Computed values

At the r2SCAN with HSE06 band edges level, aluminum substituting for tellurium (AlTe) in TeO2 (space group Fdd2, No. 43) (remark: further charges may be stable) shows a transition level above valence band (-1/-3) of 3.43 eV and a transition level below conduction band (-1/-3) of 0.97 eV.
At the HSE06 level, magnesium substituting for indium (MgIn) in InAl2Sb3 (space group Cc, No. 9) shows a transition level above valence band (0/-1) of 0.03 eV and a transition level below conduction band (0/-1) of 1.59 eV.
At the HSE06 level, a selenium interstitial (Se_i) in Cd4BeSe5 (space group I-4, No. 82) shows a transition level above valence band (+2/+1) of 0.33 eV, a transition level below conduction band (+2/+1) of 1.64 eV, a transition level above valence band (+1/0) of 0.47 eV and a transition level below conduction band (+1/0) of 1.50 eV.
According to HSE06, fluorine substituting for sulfur (FS) in Bi3In5S12 (space group C2/m, No. 12) (4i position, fractional coordinates 0.19, 0, 0.35) has a transition level above valence band (+1/0) of 2.09 eV and a transition level below conduction band (+1/0) of 0.00 eV.
According to r2SCAN+rVV10 with HSE06 band edges, a hydrogen interstitial defect (H_i) in 2H-WS2 has a transition level above valence band (+1/0) of 1.01 eV and a transition level below conduction band (+1/0) of 0.65 eV.
According to HSE06, iron substituting for magnesium (FeMg) in ordered Mg0.5Hg0.5O (space group R-3m, No. 166) has a transition level above valence band (+1/0) of 2.79 eV and a transition level below conduction band (+1/0) of 0.43 eV.
According to HSE06, W on Zr's site in HfZrO4 (space group Cmmm) has a transition level above valence band (+2/+1) of 2.86 eV, a transition level below conduction band (+2/+1) of 2.45 eV, a transition level above valence band (+1/0) of 3.45 eV, a transition level below conduction band (+1/0) of 1.86 eV, a transition level above valence band (0/-1) of 3.99 eV and a transition level below conduction band (0/-1) of 1.32 eV.
At the HSE06 level, a carbon–vacancy defect pair (CO–VO) in alpha-quartz SiO2 (remark: the host may rearrange around C_O–v_O(+4); C_O–v_O(+4) may not be converged; C_O–v_O(+2) has rearranged away from the named sites; the host may rearrange around C_O–v_O(+2); a lower state of C_O–v_O(+2) may be missing; C_O–v_O(+2) may not be converged) shows a transition level above valence band (+4/+2) of 0.42 eV and a transition level below conduction band (+4/+2) of 7.37 eV.
At the r2SCAN with HSE06 band edges level, phosphorus substituting for nitrogen (PN) in gamma-Si3N4 (space group Fd-3m, No. 227) (remark: further charges may be stable) shows a transition level above valence band (+4/+2) of 1.22 eV, a transition level below conduction band (+4/+2) of 3.53 eV, a transition level above valence band (+2/+1) of 1.23 eV, a transition level below conduction band (+2/+1) of 3.52 eV, a transition level above valence band (+1/0) of 1.78 eV and a transition level below conduction band (+1/0) of 2.97 eV.
According to HSE06, a copper interstitial defect (Cu_i) in rutile MgF2 has a transition level above valence band (+2/+1) of 3.48 eV, a transition level below conduction band (+2/+1) of 5.99 eV, a transition level above valence band (+1/0) of 7.84 eV, a transition level below conduction band (+1/0) of 1.64 eV, a transition level above valence band (0/-1) of 7.89 eV and a transition level below conduction band (0/-1) of 1.59 eV.
According to HSE06, Sb vacancy in CdAlSbTe (space group R3m) (remark: further charges may be stable) has a transition level above valence band (+3/+1) of 0.31 eV, a transition level below conduction band (+3/+1) of 1.47 eV, a transition level above valence band (+1/0) of 0.69 eV, a transition level below conduction band (+1/0) of 1.09 eV, a transition level above valence band (0/-1) of 0.69 eV and a transition level below conduction band (0/-1) of 1.09 eV.
At the r2SCAN+rVV10 with HSE06 band edges level, a thallium interstitial (Tl_i) in LiTlS (space group P4/nmm, No. 129) (remark: further charges may be stable) shows a transition level above valence band (+1/-1) of 1.28 eV and a transition level below conduction band (+1/-1) of 0.23 eV.
According to HSE06, F vacancy in KSrF3 (space group Pmmn) (site 2b at 0.25 0.75 0.09) (remark: By its imaginary polar vibration the perfect crystal would distort at 0 K, and these numbers are for the undistorted form) has a transition level above valence band (+1/0) of 6.97 eV, a transition level below conduction band (+1/0) of 1.26 eV, a transition level above valence band (0/-1) of 7.92 eV and a transition level below conduction band (0/-1) of 0.30 eV.
At the HSE06 level, interstitial O in wolframite-type ScNbO4 (space group P2/c) shows a transition level above valence band (+2/+1) of 1.11 eV, a transition level below conduction band (+2/+1) of 4.10 eV, a transition level above valence band (+1/0) of 1.26 eV, a transition level below conduction band (+1/0) of 3.95 eV, a transition level above valence band (0/-2) of 2.65 eV and a transition level below conduction band (0/-2) of 2.56 eV.
At the HSE06 level, Ba on Cs's site in Cs2UO2(P2O7) (space group Pmmn) (site 4e at 0.25 0.07 0.48) (remark: further charges may be stable) shows a transition level above valence band (+1/0) of 3.32 eV and a transition level below conduction band (+1/0) of 1.03 eV.
According to HSE06, chlorine substituting for fluorine (ClF) in C32H28F6N8O4Zn (space group P-1, No. 2) (2i position, fractional coordinates 0.5, 1.0, 0.66) has a transition level above valence band (0/-1) of 4.55 eV, a transition level below conduction band (0/-1) of 0.72 eV, a transition level above valence band (-1/-2) of 5.00 eV and a transition level below conduction band (-1/-2) of 0.27 eV.